Simulation summary

| Crystal | System | Functional | Remark | Result |
|---|---|---|---|---|
| bare monoclinic HfO2(001) | O atom (bonded to Ru, and to O and Hf of the surface) of intact adsorbed RuO4, coverage 0.95 per nm² | r2SCAN+rVV10 | the surface is metastable, as it has a lower form; a bond of the surface opens | bond length O-Ru 1.94 Å; bond length O-O (to the surface) 1.43 Å; bond length O-Hf (to the surface) 2.34 Å; height above the adsorbate-free surface's top heavy atom 0.3 Å |
| Ru(0001) with one hcp-bound O atom per four top-layer Ru atoms (2×2 periodicity) | surface O atom (bonded to 3 Ru, and to Si of the adsorbate; 0.1 Å above the adsorbate-free surface's top heavy atom) beside intact adsorbed SiBr4, adsorbate coverage of 0.99 per nm² | r2SCAN+rVV10 | at best metastable, as a reacted form is lower | bond length O-Ru 2.10 Å; bond length O-Si (to the adsorbate) 1.67 Å |